Computed values

| formula | symmetry | theory | E<sub>mix</sub> (ref. Pb<sub>2</sub>SeTe and Sn<sub>2</sub>SeTe, both Pmm2) [meV per atom] |
|---|---|---|---|
| SnPbSeTe | C2 | rMS-RPBEl | 2.391 |